Ba2UZnO6 (Fm-3m), +4.5% biaxial strain in the (001) plane, other dimensions held; r²SCAN+rVV10; calculated band gap 1.9 eV
C12H32N2S9 (#5); HSE06+D3(BJ); calculated band gap 3.2 eV